At the r2SCAN level, a (110) thin film of Cu2Nb (roughly 10 Å in thickness, a {100} face of the cubic parent, outermost copper substituted with cobalt) shows a workfunction of 4.4 eV.
According to PBEsol, the Co2YGe2 (100) surface [P4/nmm] (film thickness 8.0 Å) has a workfunction of 4.2 eV.
According to r2SCAN, the Al6NiRu3 (010) surface [Amm2] (film thickness 4.3 Å) has a workfunction of 4.7 eV.
At the LDA level, the Ti4NO (110) surface [I41md] (film thickness 12.3 Å) (remark: doubtful: the cells may differ in a second way, such as a distortion that only some of them made, so their differences needn't come from the stated change) shows a workfunction of 2.9 eV.
According to r2SCAN, Te_Sb[0] in a sheet of MnSbTe (36-site supercell) (remark: doubtful) has a workfunction of 4.9 eV.
According to HSE06, the Hf6Sb2As (10-10) surface [P-62m] (film thickness 6.5 Å) has a workfunction of 3.8 eV.
According to vdW-DF, the (101) surface of ThCr2Si2-type BaRu2As2 [I4/mmm] (7.8 Å film) has a workfunction of 3.8 eV.
At the SG4 level, the Zr4HfC5 (110) surface [I4/mmm] (film thickness 4.7 Å) shows a workfunction of 3.0 eV.
At the HSE06 level, the Ni2PtCo3Fe4 (110) surface [P4mm] (film thickness 8.0 Å) shows a workfunction of 4.8 eV.
According to PBEsol, the (001) surface of Ta2WMo8 [C2/m] (20.5 Å film) has a workfunction of 3.9 eV.
At the r2SCAN+rVV10 level, the (10-10) surface of TaWCo4 [P63mc] (4.0 Å film) shows a workfunction of 4.4 eV.
At the r2SCAN+rVV10 level, the RhZrMg (001) surface [Pnma] (film thickness 4.1 Å) shows a workfunction of 2.9 eV.